DFT results

tetragonal ordered In$_{0.2}$Al$_{0.8}$N (120) surface (I$\bar{4}$)
functional: r2SCAN
ionization potential: 5.57 eV

VO2F (P21/c), (10-2) surface
functional: r2SCAN+U+rVV10
ionization potential: 8.97 eV

cubic neodymium cadmium telluride (Nd$_2$CdTe$_4$) (Fd$\bar{3}$m), (100)-oriented surface
functional: r2SCAN
remark: 4f levels left out
ionization potential: 5.45 eV

hexagonal CuY$_3$SiS$_7$ (10$\bar{1}$0) surface (P6$_3$)
functional: r2SCAN
ionization potential: 5.83 eV

monoclinic Cs$_2$C$_2$O$_4$ (010) surface (P2$_1$/c)
functional: r2SCAN+rVV10
ionization potential: 4.37 eV

orthorhombic FeLaO$_3$ (100) surface (Pnma)
functional: r2SCAN+U
ionization potential: 5.69 eV

rhombohedral scandium molybdenum oxide (Sc$_3$MoO$_6$) (R$\bar{3}$), (11$\bar{2}$3)-oriented surface
functional: r2SCAN+U
ionization potential: 4.76 eV

monoclinic lithium aluminum telluride (Li$_5$AlTe$_4$) (P2$_1$/m), (001)-oriented surface
functional: r2SCAN
ionization potential: 4.88 eV